With RPBE ΔSCF on r2SCAN+rVV10 geometries, we obtain for a surface Ir atom (bonded to 9 Ir, and to Si of the adsorbate; 0.1 Å above the adsorbate-free surface's top heavy atom) beside reacted SiMe3Cl (split into C3H9Si (on Ir) and Cl (on Ir)) on bare Ir(111) (coverage 0.98 per nm²) (remark: its lab check passed, but had no case like this; other products may be lower) an Ir 4f7/2 core-level binding energy (CLBE, Fermi-level reference, aligned to one measured peak) of 60.38 eV and an Ir 4f7/2 chemical shift referenced to the substrate's own Ir 4f7/2 line of -0.43 eV.